## low-density amorphous InGaZnO$_4$ (5.24 g/cm³), In atom (bonded to 4 O at 2.05 to 2.10 Å), defect-free, quenched sample 5
r²SCAN with semicore states results
remark: such values missed their lab check, which had only other elements; a learned potential made the glass
C_Q(¹¹⁵In): 344 MHz

## non-crystalline In–Ga–Zn oxide with [In]:[Ga]:[Zn] = 3:1:2, In atom (bonded to 5 O at 2.08 to 2.19 Å), defect-free, quenched sample 1
HSE06 on r²SCAN geometries results
remark: such values missed their lab check, which had only other elements; a learned potential made the glass
C_Q(¹¹⁵In): 291 MHz

## amorphous In$_2$O$_3$ (a-In$_2$O$_3$), In atom (bonded to 6 O; 3.86 Å from the defect) at an O vacancy (charge +2; the missing O was bonded to 3 In; nearest metals In at 2.1 Å, In at 2.5 Å, In at 3.3 Å, In at 3.4 Å and In at 3.5 Å)
HSE06 on r²SCAN geometries results
remark: such values missed their lab check, which had only other elements; a learned potential made the glass; includes a lasting rearrangement of the glass
C_Q(¹¹⁵In): 173 MHz

## amorphous oxide of In and Ga in the atomic ratio 2:1, In atom (bonded to 5 O at 2.06 to 2.27 Å), defect-free, quenched sample 1
HSE06 on r²SCAN geometries results
remark: such values missed their lab check, which had only other elements; a learned potential made the glass
C_Q(¹¹⁵In): -285 MHz

## amorphous In-Ga-Zn oxide (In:Ga:Zn = 5:1:3), In atom (bonded to 6 O at 2.07 to 2.41 Å), defect-free, quenched sample 4
r²SCAN with semicore states results
remark: such values missed their lab check, which had only other elements; a learned potential made the glass
C_Q(¹¹⁵In): -180 MHz

## non-crystalline In–Ga–Zn oxide with [In]:[Ga]:[Zn] = 4:2:3, In atom (bonded to 6 O and 1 H; to 6 O without the defect; 2.30 Å from the defect) at an O vacancy holding one H (charge -1; as H on metal; the missing O was bonded to 3 In; nearest metals In at 1.7 Å, In at 2.1 Å, In at 2.3 Å, Ga at 3.0 Å and Zn at 3.1 Å)
DFT (r2SCAN) results
remark: such values missed their lab check, which had only other elements; a learned potential made the glass; it may ionize in a larger cell; metals trap two of the electrons, and in HSE06 such forms are almost never as stable as charge +1
C_Q(¹¹⁵In): -197 MHz
EFG tensor asymmetry: 0.26

## non-crystalline In–Ga–Zn oxide with [In]:[Ga]:[Zn] = 4:1:1, In atom (bonded to 5 O; 2.56 Å from the defect) at interstitial H (charge +1; as a hydroxyl; nearest metals In at 2.4 Å, In at 2.6 Å, In at 2.7 Å, Zn at 2.7 Å and In at 3.1 Å)
LAK on r²SCAN geometries results
remark: such values missed their lab check, which had only other elements; a learned potential made the glass; the sign means little, as η is near 1
C_Q(¹¹⁵In): -67 MHz

## amorphous oxide of In and Zn in the atomic ratio 1:3, In atom (neighbours O at 2.11, 2.14, 2.15, 2.19 and 2.23 Å; nearest metal Zn at 3.05 Å; 1.65 Å from the defect) at an O vacancy (charge +2; the missing O was bonded to 2 In and 2 Zn; nearest metals In at 1.6 Å, Zn at 2.8 Å, In at 2.8 Å, Zn at 3.2 Å and Zn at 3.2 Å)
DFT (r2SCAN) results
remark: such values missed their lab check, which had only other elements; a learned potential made the glass; includes a lasting rearrangement of the glass
C_Q(¹¹⁵In): 240 MHz
EFG tensor asymmetry: 0.58

## amorphous In-Ga-Zn oxide (In:Ga:Zn = 10:1:1), In atom (bonded to 5 O; 3.42 Å from the defect) at an O vacancy holding one H (charge +1; as H on metal; the missing O was bonded to 4 In; nearest metals In at 2.2 Å, In at 2.2 Å, In at 2.5 Å, In at 3.1 Å and Zn at 3.4 Å)
HSE06 on r²SCAN geometries results
remark: such values missed their lab check, which had only other elements; a learned potential made the glass
C_Q(¹¹⁵In): 417 MHz

## amorphous In-Ga-Zn oxide (In:Ga:Zn = 2:1:1), In atom (bonded to 4 O; to 5 O without the defect; 2.65 Å from the defect) at an O vacancy holding one H (charge +1; as H on metal; the missing O was bonded to 3 In and 1 Ga; nearest metals In at 2.0 Å, Ga at 2.0 Å, In at 2.7 Å, In at 3.3 Å and Ga at 3.6 Å)
LAK on r²SCAN geometries results
remark: such values missed their lab check, which had only other elements; a learned potential made the glass
C_Q(¹¹⁵In): 340 MHz

## non-crystalline In–Ga–Zn oxide with [In]:[Ga]:[Zn] = 2:2:1, In atom (bonded to 6 O at 2.06 to 2.36 Å), defect-free, quenched sample 7
r²SCAN with semicore states results
remark: such values missed their lab check, which had only other elements; a learned potential made the glass; the sign means little, as η is near 1
C_Q(¹¹⁵In): -300 MHz